## RuNiSi₂ (P2₁), (100) plane strained biaxially by -0.8%
PET-OMat-S (machine-learned potential) results
softest optical mode frequency at q = 0 (negative if unstable): 134.7 cm-1

## ordered Ga₀.₅Al₀.₅P (P3m1)
GGA-PBEsol results
softest optical mode frequency at q = 0 (negative if unstable): 68.04 cm-1

## ordered Sc₀.₂₅In₀.₂₅Al₀.₅N (Pm)
PET-MAD-S 1.6 (machine-learned potential) results
softest optical mode frequency at q = 0 (negative if unstable): 124.9 cm-1

## zinc-blende GaSb, uniaxial strain ∥ [001]: -2.4%
LDA results
softest optical mode frequency at q = 0 (negative if unstable): 228.5 cm-1

## Ba₂SrTi₃O₉ (Pmm2), +2% strain along the [010] axis, no transverse cell relaxation
GGA-PBE results
softest optical mode frequency at q = 0 (negative if unstable): -208.0 cm-1

## Na3BS3 (C2/c), +1.5% shear strain between [001] and [010]
GGA-PBEsol results
softest optical mode frequency at q = 0 (negative if unstable): 33.01 cm-1
direction-averaged optical dielectric constant: 3.810
directionally averaged long-wavelength refractive index: 1.952

## Fe₅Rh₄Ir (P4/m)
MACE-MPA-0 (machine-learned potential) results
softest optical mode frequency at q = 0 (negative if unstable): 81.42 cm-1

## ordered Sn₀.₁₂₅Si₀.₈₇₅ (Pm), (100) plane strained biaxially by +1.5%
LDA results
softest optical mode frequency at q = 0 (negative if unstable): 46.68 cm-1